Calculated properties

Compound & Case & Functional & Remark & Result \\
\hline
superlattice of alternating (110) layers of rock-salt MgO and BeO & 2 and 2 cation planes in turn, stress-free, space group P1, pseudocubic axes a ≤ b, single domain at 0 K and fixed strain & LDA & not checked against measurements; the rock-salt cell is probably only metastable; r2SCAN+rVV10 misses the rise in permittivity seen in real (Be,Mg)O films & permittivity between fields of ±1 MV/cm (normal to the layers) 7.39; polarization induced by 1 MV/cm (normal to the layers) 0.57 μC/cm²; energy density stored at 1 MV/cm (normal to the layers) 0.28 J/cm³ \\
(Ga + W)-doped rutile TiO$_2$ (8-f.u. cell, Ti sites substituted with 2 Ga and 1 W) & lowest-energy ordering found, stress-free lattice, symmetry C2, ideal rutile axes chosen so that a ≤ b, single domain, mechanically clamped response at 0 K & PBEsol & the same calculation in r2SCAN+rVV10 missed its lab check; functionals disagree on whether it's polar; the cell is polar, so this may be a frozen ferroelectric's response; undoped rutile TiO2 comes out much too soft & permittivity between fields of ±1 MV/cm (along b) 152; polarization induced by 1 MV/cm (along b, in the stiffer sense) 12.50 μC/cm²; energy density stored at 1 MV/cm (along b, in the stiffer sense) 4.60 J/cm³; polarization induced by 1 MV/cm (along b, in the softer sense) 14.16 μC/cm²; energy density stored at 1 MV/cm (along b, in the softer sense) 6.40 J/cm³ \\
anatase-type TiO$_2$ with O-site co-doping by 1 N and 1 F per 8 formula units & lowest arrangement found, stress-free, space group Cmm2, the ideal anatase cell's axes a ≤ b, single domain at 0 K and fixed strain & r²SCAN+rVV10 with PBEsol's Born charges and ε∞ & this method missed its lab check & permittivity between fields of ±1 MV/cm (along b) 60.1; polarization induced by 1 MV/cm (along b) 5.23 μC/cm²; energy density stored at 1 MV/cm (along b) 2.60 J/cm³ \\
perovskite SrTiO3 with 4 Ba for Sr in 8 formula units & one quasi-random cell, (001) film at -3% biaxial strain, space group P42mc, pseudocubic axes a ≤ b, single domain at 0 K and fixed strain & PBEsol & the same calculation in r2SCAN+rVV10 missed its lab check; for one orientation of the dopants; the cell is polar, so this may be a frozen ferroelectric's response; omits the quantum motion that keeps real SrTiO3 non-polar & permittivity between fields of ±1 MV/cm (normal to the film) 23.0; polarization induced by 1 MV/cm (normal to the film, in the stiffer sense) 1.90 μC/cm²; energy density stored at 1 MV/cm (normal to the film, in the stiffer sense) 0.94 J/cm³ \\